compound & space group & case & functional & computed gap between filled and empty levels [eV] \\
\hline
antiperovskite SnCa$_3$O & - & silicon incorporated on the tin sublattice ($\mathrm{Si_{Sn}}$), sublattice concentration 1/8 & DFT-r2SCAN & 0.150 \\
Al$_5$GaN$_3$P$_3$ & #156 & silicon incorporated on the gallium sublattice ($\mathrm{Si_{Ga}}$), sublattice concentration 1/4 & DFT-HSE06 & 0.000 \\
In$_3$Y$_2$LaTe$_6$ & #12 & antimony incorporated on the tellurium sublattice ($\mathrm{Sb_{Te}}$) (site 2 of 2), sublattice concentration 1/18 & DFT-r2SCAN & 0.000 \\
wurtzite-stannite Cu2HgGeS4 & Pmn21 & In substituting for Ge, 1 in 4 & DFT-HSE06 & 0.000 \\